According to EAM (force field), CoAgCu [P2_1/m] (remark: without LO-TO splitting) has a highest phonon wavenumber at q = 0 (without LO–TO splitting) of 256 cm-1.